Calculated properties

## Sc3ZnAl3Si2 in P-62m
TPSS results
remark: doubtful: it includes the strain energy of another functional's geometry
formation energy: -0.6 eV/atom

## Ta₃As₅ in Cmcm
rev-vdW-DF2 results
remark: doubtful: it includes the strain energy of another functional's geometry
formation energy: -0.1 eV/atom

## In3Ga2Al2As7 in R3m
DFT (PBEsol) results
formation energy: -0.3 eV/atom

## As₂S₅ in Fdd2
DFT-LDA results
formation energy: -0.1 eV/atom
experiment: As2S5 (phase not stated): formation enthalpy -146 kJ/mol (298 K)